DFT results

A Zn atom (neighbours O at 1.91, 1.98, 1.99 and 2.32 Å; nearest metal Ga at 2.91 Å; 4.74 Å from the defect) at an O vacancy holding one H (charge 0; as H on metal; the missing O was bonded to 2 In, 1 Ga and 1 Zn; nearest metals In at 2.0 Å, In at 2.0 Å, In at 2.6 Å, In at 3.3 Å and Ga at 3.5 Å) in amorphous In-Ga-Zn oxide (In:Ga:Zn = 5:1:3) was studied in HSE06 on r2SCAN geometries (remark: not checked against measurements; a learned potential made the glass; the structure isn't a minimum in HSE06; it may ionize in a larger cell; the isotropic part lacks core polarization; this form is never the stable one in HSE06), where its contact hyperfine coupling to the Zn-67 nucleus equals 37.7 MHz, its ⁶⁷Zn hyperfine principal value (smallest in magnitude) equals 37.1 MHz, its principal ⁶⁷Zn HFCC (middle in magnitude) equals 37.1 MHz and its principal ⁶⁷Zn hyperfine coupling constant of largest magnitude equals 39.0 MHz.
Within HSE06, the V_P defect in zinc-blende InP (F-43m, No. 216) (most favourable atomic arrangement for each defect charge) is found to have a (-/+) charge transition level above the VBM of 1.06 eV, a pressure coefficient of the (+1/-1) transition level relative to the valence band maximum of -53 meV/GPa and a pressure derivative of the (+1/-1) level depth below the conduction-band minimum of 142 meV/GPa.
a two-atom system of uncharged Li and Cs in free space (zero of energy at infinitely separated atoms, lowest electronic state obtained) was studied in scalar-relativistic MP2 (remark: not checked against measurements; less sure, as one determinant describes the pair poorly), where its interatomic potential energy U(r) at r = 2 Å equals 2.557 eV, its interatomic potential energy U(r) at r = 2.2 Å equals 1.626 eV and its interatomic potential energy U(r) at r = 2.4 Å equals 1.007 eV.
CH3⁻ formation from gaseous AcOH by electron-induced ion-pair dissociation, leaving HOCO⁺ (parent molecule: acetic acid) was studied in B2GP-PLYP-D3(BJ)//ωB97X-D3(BJ) (remark: not checked against measurements), where its thermodynamic energy threshold E_thr at 0 K equals 11.99 eV.
Within CCSD(T)//ωB97X-D3(BJ), the gas-phase dissociative electron attachment e⁻ + MeCp → C5H4 (SMILES [C]1C=CC=C1) + CH3⁻ (parent molecule: methylcyclopentadienyl radical) (remark: not checked against measurements) is found to have a thermodynamic energy threshold E_thr at 0 K of 4.41 eV.
Within binary-encounter-Bethe (BEB) theory on Hartree-Fock orbitals with an ωB97M-V threshold, gaseous WI (name: tungsten monoiodide) (remark: not checked against measurements; its ionization threshold is unsure; Hartree-Fock's electronic state may differ from DFT's) is found to have a total electron ionization (EI) cross-section maximum of 12.1 Å² and an E(σ_max) for electron-impact ionization of 52 eV.
Within harmonic transition-state theory on rev-vdW-DF2, SiCl3CH2CHCH2* ⟶ SiCl2CH2CHCH2* + Cl* at the Ni-terminated (100) facet of δ-phase Ni2Si (lattice constants b < a < c) (remark: this method missed its lab check on barriers) is found to have a log₁₀ of the forward rate constant kf (s⁻¹) at 200 °C of 8.5, a log₁₀ of the forward rate constant kf (s⁻¹) at 300 °C of 9.2, a log₁₀ of the forward rate constant kf (s⁻¹) at 400 °C of 9.6, a lg(k_rev/s⁻¹) at 300 °C, site-normalised, unit coverages of -1.4 and a log10 γ at 300 °C, γ = reaction probability per gas-surface collision of 0.0.
the gas-phase dissociative electron attachment e⁻ + SnCl2(NCMe) → SnCl2⁻ + MeCN (NCMe: acetonitrile) was studied in r2SCAN-D4//ωB97X-D3(BJ) (remark: not checked against measurements), where its thermodynamic energy threshold E_thr at 0 K equals -1.02 eV.
Within r2SCAN on HSE06 geometries, the V_Si–N_C pair in 3C-SiC (3C polytype, charge 0, spin 3/2, about C3v symmetry, nucleus: Si with 4 C at 1.84 to 1.90 Å, 1.84 Å from the atom with the most spin, mean of 3 alike) (remark: a state with opposed spins is lower; not HSE06's ground state) is found to have a net spin within the atom's Voronoi cell of 0.007 electrons.
WO2 adsorbed on Si-terminated tetragonal WSi2(112) was studied in optB88-vdW//rev-vdW-DF2 (remark: the same calculation in rev-vdW-DF2 missed its lab check; the surface itself rearranges), where its adsorption energy (negative values indicate binding) equals -5.79 eV and its E_form (ref. W(s), H2O(g), H2(g)) equals -1.78 eV.
A Zn atom (bonded to 4 O; 3.36 Å from the defect) at interstitial H (charge +1; as a hydroxyl; nearest metals In at 2.6 Å, In at 2.6 Å, Ga at 2.8 Å, Zn at 3.4 Å and In at 3.5 Å) in amorphous InGaZnO4 of low density (4.75 g/cm³) was studied in r2SCAN (remark: not checked against measurements; a learned potential made the glass; without the cell's charged background, about 0.2 eV higher per unit of positive charge; with the core hole its sign may differ), where its initial-state chemical shift of the Zn 1s binding energy from its mean in the defect-free film equals -0.02 eV and its initial-state zinc 1s core-electron binding energy minus that of the same atom without the defect equals -0.01 eV.
Within r2SCAN+rVV10, the antipolar Pbca polymorph of HfO2 containing 12.5% tantalum in its cation sublattice and 6.25% nitrogen in its anion sublattice (zero external stress, random alloy modelled by one Hf28Ta4O60N4 SQS) is found to have a volume per cation of 32.64 Å3.
Within r2SCAN, w-GaN:Sc with Sc at 8.33% of cation sites (Ga44Sc4N48 SQS (one configuration), (0001) film strained biaxially by -1%, homogeneous +P to -P or reverse switching through the layered hexagonal structure) is found to have a spontaneous polarization Ps (half the switched charge along c) of 133.9 μC/cm2.
Within r2SCAN+rVV10, wurtzite AlN with Gd on 33.3% of the cation sites ((0001) film at -2% biaxial strain, one quasi-random Al32Gd16N48 cell, uniform polarization reversal through the layered hexagonal structure) is found to have a spontaneous polarization Ps (half the switched charge along c) of 119.1 μC/cm2, an average anion displacement relative to the cations of 1.272 Å and a path-averaged Z* per anion of -2.91 e.
Within r2SCAN + spin-orbit coupling + Boltzmann transport with a constant relaxation time, cubic LaIr2 (Fd-3m, No. 227) (r²SCAN geometry) (remark: the same calculation in r2SCAN missed its lab check on Hall coefficients for a constant mean free path) is found to have an ordinary low-field Hall coefficient RH at 295 K (negative for electrons) of -11.7 ×10⁻¹⁰ m³/C.
the fcc Cu(111) / δ-Ni2Si(010) junction (written bottom/top, 20:3 surface unit cells matched, mismatch strain up to 2.3%, each crystal twisted by 1° from the previous one (close-packed rows)) was studied in r2SCAN (remark: an idealized interface), where its d⊥ between lower Cu and upper Ni2Si equals 2.09 Å, its shortest Cu-Si distance between the lower Cu and the upper Ni2Si equals 2.30 Å and its shortest Cu-Ni distance between the lower Cu and the upper Ni2Si equals 2.35 Å.
Within rev-vdW-DF2, gaseous Ru(C16H36Si4)(CO)3 (C16H36Si4 has SMILES C[Si](C)(C)C1=C([Si](C)(C)C)C([Si](C)(C)C)=C1[Si](C)(C)C) (from the crystal with space group P21/c, 4 formula units per primitive cell) is found to have a μ of 3.44 D and a mean r(Ru–C) of 2.077 Å.
N migration by the interstitial mechanism in α-Al2O3 (R-3c) (path: the lowest for long-range travel, charge -3) was studied in PBEsol (remark: not checked against measurements), where its E_mig equals 2.28 eV, its migration volume ΔVm = ∂Em/∂P equals 1.5 Å3, its rate of change of the diffusion barrier with equibiaxial tensile strain in the (001) plane equals 0 meV/%, its lowest (signed) strain coefficient of the migration energy among orientations, under uniaxial tension along [100] equals -58 meV/% and its highest change in migration barrier per unit tensile strain over all orientations, uniaxial stress along [100] equals 94 meV/%.
Within rev-vdW-DF2, an ordered monolayer of the carboxylic acid C12H24O3 (R-COOH → RCOO* + H*, R = 11-hydroxyundecyl, H* on a surface anion) on bare m-HfO2(-111) surface (molecular coverage 4.58 nm⁻², 2 per periodic cell) (remark: not checked against measurements) is found to have an average reaction energy per adsorbate (uncoated surface and gas as reference, negative = favourable) of -3.01 eV and a monolayer formation energy per unit area from the uncoated surface and the gas (negative if favourable) of -13.8 eV/nm².
gas-phase negative ion formation via e⁻ + MoBr(CO)3 → Mo(CO)3⁻ + Br was studied in r2SCAN-D4//ωB97X-D3(BJ) (remark: not checked against measurements), where its thermodynamic energy threshold E_thr at 0 K equals 1.76 eV.
the gas-phase reaction Ti(NMe2)(OMe)3 → Ti(NMe2)(OMe)2 + OMe was studied in ωB97M(2)//PBE0-D3(BJ) (remark: not checked against measurements), where its bond dissociation enthalpy, ΔH_298 equals 400.4 kJ mol⁻¹.
the gas-phase reaction SiHMe3 + H2O → SiHMe2(OH) + CH4 was studied in ωB97M-V//PBE0-D3(BJ) (remark: not checked against measurements; the barrier from the reactants' complex may be much higher), where its Δ‡H (one step, 298 K, from separated reactants) equals 188.7 kJ mol⁻¹, its activation Gibbs energy ΔG‡ at 298 K and 1 bar for a single step, with separated reactants as the zero of energy equals 231 kJ mol⁻¹, its activation Gibbs energy ΔG‡ at 500 K and 1 bar for a single step, with separated reactants as the zero of energy equals 260 kJ mol⁻¹ and its activation Gibbs energy ΔG‡ at 700 K and 1 bar for a single step, with separated reactants as the zero of energy equals 290 kJ mol⁻¹.
*CH3C(CH3)OH → *CH3C(CH3)O + *H over Cu(111) was studied in RPBE//rev-vdW-DF2, where its activation energy from the adsorbed reactant equals 0.07 eV.
gaseous ICl (name: iodine monochloride) was studied in ωB97M-V without VV10//ωB97X-D3(BJ) (remark: not checked against measurements), where its rotationally averaged electronic polarisability in the static limit equals 7.30 Å3.